r2SCAN+rVV10 gives InGa3As4 (P-43m) (at 300 K) a size of cubic forces relative to harmonic forces in per cent for classical thermal motion of 17, a percentage contribution of four-phonon processes to the scattering of heat-carrying phonons of 11 and a percentage of κ_lat carried by phonon coherences of 1.
DFT-r2SCAN predicts that rhombohedral BaZnCr2O8 (No. 148) (600 K) has a size of cubic forces relative to harmonic forces in per cent for classical thermal motion of 20, a percentage contribution of four-phonon processes to the scattering of heat-carrying phonons of 20 and a percentage of κ_lat carried by phonon coherences of 38.
r2SCAN+U gives tetragonal Cs4Mn2PdF12 (No. 141) (300 K) a size of cubic forces relative to harmonic forces in per cent for classical thermal motion of 23, a percentage contribution of four-phonon processes to the scattering of heat-carrying phonons of 15 and a percentage of κ_lat carried by phonon coherences of 34.
DFT-r2SCAN predicts that tetragonal Sc11Ge10 (No. 139) (600 K) has a size of cubic forces relative to harmonic forces in per cent for classical thermal motion of 24, a percentage contribution of four-phonon processes to the scattering of heat-carrying phonons of 9 and a percentage of κ_lat carried by phonon coherences of 32.